r²SCAN predicts that Mg3(BO3)(OH)3 (P63/m) has an electron effective mass m* of 0.83 m_e. r2SCAN+rVV10 predicts that monoclinic LaSb₃Se₆ (P2₁/m, monoclinic) has an electron effective mass m* of 0.38 m_e. r2SCAN+rVV10 gives SrYbI2F2 (P4mm) an electron effective mass m* of 0.39 m_e. r²SCAN predicts that orthorhombic YAlO₃ (Pmc2₁, orthorhombic) has an electron effective mass m* of 1.00 m_e.